Calculated properties

* (Zn, La) co-substituted perovskite BaTiO$_3$ (1 Zn on Ti sites and 2 La on Ba sites per 8 formula units), space group Cm, lowest-energy configuration sampled, fully relaxed at zero pressure: r²SCAN+rVV10 (remark: not checked against measurements) effective number of nearest neighbors around La 10.8, largest La displacement magnitude u$_{max}$ from ideal positions 0.24 Å, avg. bond distance for Ti 1.950 Å, shortest bond distance involving titanium 1.853 Å, effective number of nearest neighbors around Ti 5.5, largest Ti displacement magnitude u$_{max}$ from ideal positions 0.19 Å